Computed values

| formula | symmetry | system | method | remark | result |
|---|---|---|---|---|---|
| Al$_2$Cu | I4/mcm | F$_{\mathrm{i}}$ center, θ phase structure, 96-site supercell | r2SCAN | not checked against measurements | site preference energy (by which it's more stable than F off-centre on a vacant Al site, in the Al-rich limit) 0.65 eV; site preference energy (by which it's more stable than F off-centre on a vacant Cu site, in the Al-rich limit) 0.92 eV |
| indium zinc oxide (amorphous, 1 In per 3 Zn) | - | O atom (bonded to 1 In and 3 Zn at 1.91 to 2.11 Å), defect-free, quenched sample 4 | LAK on r2SCAN geometries | such values missed their lab check; a learned potential made the glass | quadrupole coupling C_Q of ¹⁷O -1.15 MHz |
| electron-attachment-induced fragmentation of vapor-phase MoO$_2$Cl into MoO$_2$⁻ and neutral Cl | - | - | B2GP-PLYP-D3(BJ)//ωB97X-D3(BJ) | not checked against measurements | thermochemical threshold energy at 0 K 2.75 eV |
| polar Pca2₁ phase of ZrO$_2$ with 3.12 cat.% Ca and compensating vacancies on 1.56% of O sites | - | clamped to the polar phase's (001) plane at +1% biaxial strain, in its own lowest orientation, one quasi-random Zr31CaO63 cell | PBEsol | not checked against measurements | shortest edge of the pseudocubic cell 5.029 Å; middle edge of the pseudocubic cell 5.105 Å; longest edge of the pseudocubic cell 5.312 Å |
| low quartz (SiO$_2$) | - | Au$_{\mathrm{Si}}$ center, charge 0, spin 1/2, about C1 symmetry, nucleus: O with 2 Si at 1.61 to 1.63 Å, 2.46 Å from the atom with the most spin | HSE06 | - | isotropic ¹⁷O hyperfine coupling a -0.32 MHz; axial ¹⁷O hyperfine coupling b (A∥ = a + 2b) -6.80 MHz; quadrupole coupling eQVzz/h of ¹⁷O -4.76 MHz; field-gradient asymmetry η 0.48; net spin on the atom (in its Voronoi cell) 0.036 electrons; net p spin on the atom (in its PAW sphere) 0.033 electrons |
| Si(100)-(2×1), with one H on each dimer atom, then modified (H replaced by F: 5.1 per nm²) | - | recoil ejection of SiF from the surface, kick along the outward normal to the group SiF as a whole, which has 3 Si-Si bonds to the surface and whose Si lies 1.52 Å below the highest atom, 1.18 nm² cell at 0 K | r2SCAN | Bader's method divides the host's own bonds unreliably | Bader charge of the kicked Si (before the kick) 0.80 e; mean Bader charge of the Si bonded to it (before the kick) 0.20 e |
| beryllium–lanthanum neutral-atom pair in isolation | - | lowest electronic state found, positive if the La end is positive | scalar-relativistic r2SCAN | - | dipole moment (0.4 Å apart) 2.04 D; dipole moment (0.45 Å apart) 4.54 D; dipole moment (0.5 Å apart) 3.07 D; dipole moment (0.6 Å apart) -1.42 D; dipole moment (0.7 Å apart) -0.22 D; dipole moment (0.8 Å apart) 1.15 D |
| Ge(100)-2×1:H, with a single H on every dimer atom | - | methylsilane adsorbed, 1.28 nm² cell, gas at 10 Pa | transition-state theory on r2SCAN+rVV10 | not checked against measurements | log10 of the equilibrium fractional coverage by the intact molecule, ignoring reactions (250 °C) -9.0 |